DFT results

indium gallium zinc oxide (InGaZnO4) (No. 10), Hg-for-Ga substitution (Hg_Ga), cation-ordered supercell, global-minimum configuration found per charge state by HSE06 hybrid DFT (remark: the supercell may bias an open shell's anisotropy; not checked against measurements) → formation energy change ΔE_form of the defect in charge state 0 for a -1.5% hydrostatic change in cell volume 185 meV, formation energy change ΔE_form of the defect in charge state 0 for a +1.5% hydrostatic change in cell volume -181 meV, E_form(ε_biax = -2%) − E_form(ε_biax = 0), (001) plane, q = 0 301 meV, E_form(ε_biax = +2%) − E_form(ε_biax = 0), (001) plane, q = 0 -239 meV, ΔE^f (q = 0, σ ∥ [100], ε = -1%) 34 meV, ΔE^f (q = 0, σ ∥ [100], ε = +1%) -35 meV